First-principles data

PBEsol on HSE06 geometries run on zinc-blende GaP (space group F-43m, no. 216), Au_Ga defect, charge +1, spin 3/2, about Td symmetry, nucleus: P with 4 Ga at 2.36 Å, 9.74 Å from the atom with the most spin, mean of 12 alike (remark: the ground state is unsure; a mean over unlike nuclei or directions; not a gapped ground state in this method) finished: local spin population from Voronoi analysis = 0.013 electrons
transition-state theory on RPBE with PBEsol's prefactor run on a single Ru adatom on two layers of pseudomorphic Co on Rh(111) (remark: not checked against measurements; it's partly embedded in the top layer; functionals disagree on its spin; the added element's arrangement is assumed; the prefactor is assumed, and may be tenfold off) finished: adatom-surface atom exchange rate per path at 25 °C = 11000 s⁻¹, adatom-surface atom exchange rate per path at 100 °C = 560000 s⁻¹, adatom-surface atom exchange rate per path at 250 °C = 5.1e+07 s⁻¹, adatom-surface atom exchange rate per path at 400 °C = 6.2e+08 s⁻¹
r²SCAN on r²SCAN+rVV10 geometries run on Ru(0001)-(1×1)-H with H in all fcc hollows, C atom (in C12H33HfN4, which has no bond to the surface; bonded to 3 H and C; one of 4 alike) of reacted Hf(NEtMe)4 (turned into C12H33HfN4 (with H from the slab, with no bond to the surface)), areal coverage of 0.63 per square nanometer (remark: other products may be lower; the hole is probably overscreened in this small cell) finished: Bader atomic charge q(C) in the core-hole final state, hole charge counted = -1.12 e, extra electrons in the adsorbate's Bader volumes with the core hole relative to the ground state (overestimate of charge transfer) = 0.25
DFT-HSE06 run on α-Al2O3 (space group R-3c, no. 167), Pt_i defect, overall spin moment 1 μB when the defect charge is -1, 0 μB when it is -2, metastable arrangement when it is -1 (remark: one charge is never the lowest (negative U); one vibration describes it poorly; such barriers missed their lab check, and real ones can be far lower) finished: classical activation energy for electron capture at charge -1, from the CC diagram = 0.34 eV, Marcus barrier for conduction-band electron capture by the -1 charge state = 0.27 eV, Marcus activation energy for hole capture by the defect in charge state -2 = 0.64 eV
HSE06 on r²SCAN geometries run on Si (space group Fd-3m, no. 227), 90° Shockley partial dislocation with an Na interstitial, Burgers vector 1/6⟨112⟩, line along ⟨110⟩, glide plane (111), core structure: glide set, with the double-period reconstruction, one defect per 15.4 Å of line (remark: the same calculation in r2SCAN missed its lab check) finished: dislocation binding energy of the defect with charge +1, positive if attractive = 1.31 eV
PBEsol on HSE06 geometries run on 4H-SiC, Ga_Si–F_C pair, 4H polytype, charge +1, spin 1/2, on the hexagonal site of Si and the quasi-cubic site of C, about C1 symmetry, nucleus: Ga with 3 C at 1.94 to 1.95 Å, part of the defect, 3.44 Å from the atom with the most spin (remark: this charge is never the stable one) finished: ⁶⁹Ga quadrupolar coupling constant CQ = 104 MHz, local spin population from Voronoi analysis = 0.066 electrons
DFT-PBEsol run on Co(0001), with a full layer of H in fcc hollows, band of the up-and-down vibration of H bonded to three Co (mixed with the in-plane vibration of H bonded to three Co; 16 modes per cell), 0.8 nm² cell (remark: not checked against measurements) finished: out-of-plane IR intensity per cell = 0.0 km/mol
LC-ωPBE-D3(BJ)/SMD//B3LYP-D4 run on Ge-H cleavage, GeH(SiH3)2-H cluster for SiGe, OH⁻ with N(CH3)4⁺, aqueous, direct reaction with 1 M pre-associated etchant without forming an adduct, 3 extra explicit solvent waters (remark: this method missed its lab check; rough, as its top isn't a saddle; ωB97M-V's barriers for Ge and SiGe are far above those from measured etch rates) finished: largest free energy barrier at 25 °C measured from the reactants or any preceding minimum = 130.9 kJ/mol, log10 of the pseudo-first-order Eyring rate constant per bond in s⁻¹ at 25 °C and 1 mol/L preassociated etchant = -10.1
PBE0-D3(BJ) on r²SCAN+rVV10 geometries run on amorphous MgSiO3 network, one Ne atom, at one cell's bottleneck, in a ring of 1 Mg, 4 Si and 5 O atoms, centred 1.77 Å from the nearest atom of the undisturbed glass, closest contact Ne to O 2.28 Å (remark: not checked against measurements; a learned potential made the glass) finished: energy barrier for permeation from the gas phase to the highest saddle point on the most favourable path through the glass = 1.92 eV, diffusion barrier (highest point on the lowest-barrier path through the glass, relative to the lowest-energy site) = 1.84 eV
DFT-r2SCAN run on missing Si atom near the Al2O3/4H-SiC(0001) interface, 4.0 Å into the 4H-SiC from interface 2, the C face, (000-1), of 4H-SiC against Al2O3, at a site bonded to 4 C, Fermi level at the VBM of 4H-SiC, against Si (remark: one site in one model; the defect moves or rebonds away from this site; not checked against measurements) finished: E_f (q = +2) = 4.68 eV, E_f (q = +1) = 5.42 eV
r²SCAN+rVV10 run on hydroxylated anatase TiO2(001), with 4.7 terminal OH per nm², reaction O-Ti(C5Me5)(OMe)2* + H2O → O-Ti(C5Me5)(OH)(OMe)* + MeOH (co-reactant's ligand exchange; following O-H* + Ti(C5Me5)(OMe)3 → O-Ti(C5Me5)(OMe)2* + MeOH; the grafted Ti is bonded to one O of the surface), 1.28 nm² cell finished: transition-state Bader charge of the reacting Ti atom = 2.12 e, transition-state Bader charge of the reacting H atom = 0.64 e
BEEF-vdW on rev-vdW-DF2 geometries run on bare Ni(111) surface, ordered monolayer of the phosphonic acid C11H25O4P (R-PO(OH)2 → RPO3H* + ½ H2, R = 11-hydroxyundecyl), Γ = 4.81 molecules nm⁻², 1/cell (remark: this kind of calculation missed its lab check; such changes were mostly too negative) finished: work function change upon coating = -0.49 eV
CCSD(T)//ωB97X-D3(BJ) run on gas-phase dissociation IrCp(NH3) → IrCp + NH3 (remark: not checked against measurements) finished: dissociation energy at 0 K = 1.64 eV
DFT-PBEsol run on polar o-HfO2 co-doped on the cation sublattice with Ba (6.25%) and Nb (12.5%), zero stress, one Hf26Nb4Ba2O64 SQS supercell, coherent switching, oxygen moving across the cation planes, Pbcm pathway (remark: not checked against measurements) finished: polarisation switching barrier = 93.8 meV per formula unit, energy difference between the reversed and initial states at fixed dopant positions = 2.3 meV per formula unit, ½ΔP on switching, c-axis component = 64.6 μC/cm²
HSE06 ΔSCF on r²SCAN+rVV10 geometries run on hydroxylated (0001) slab of wurtzite ZnO (bridging OH: 5.6 nm⁻²), Cl atom (bonded to Si; one of 2 alike) of intact adsorbed SiHCl3, areal coverage of 0.92 per square nanometer (remark: not checked against measurements; the slab has an unscreened polarization field; at best metastable, as a reacted form is lower; a bond of the surface opens) finished: Cl 2p3/2 XPS chemical shift referenced to the Cl atom bonded to Si in the free SiHCl3 molecule = -4.00 eV
r²SCAN+rVV10 run on one adsorbed Al atom at an A-type step (square microfacet) of Al(111) with an alternating Al–In step edge (remark: this method missed its lab check on barriers; the adatom is metastable, as it's lower once it enters or rearranges the surface; the added element's arrangement is assumed) finished: Ea for hopping on the upper terrace = 0.056 eV, migration barrier along the step bottom, by hopping = 0.344 eV, interlayer hopping barrier Ea, upper step edge → lower terrace = 0.569 eV, Ehrlich–Schwoebel barrier for hopping (step-descent saddle energy minus terrace saddle energy) = 0.555 eV, Eex for descent of the step (from the upper edge) = 0.064 eV, step-edge (Ehrlich–Schwoebel) barrier for interlayer exchange, descent saddle minus terrace saddle = 0.051 eV